Computed values

Formula, Space group, Theory, Cell volume per atom [Å3/atom]
NiRuSi₂, "P2₁, monoclinic", DFT (r2SCAN), 12.0